Simulation summary

a-InGaZnO4 model prepared by cooling at 270 K/ps, O atom (bonded to 4 In at 2.10 to 2.48 Å), no defects, quench #8 | HSE06 on r2SCAN geometries (remark: such values missed their lab check; a learned potential made the glass) | C_Q(¹⁷O) -1.65 MHz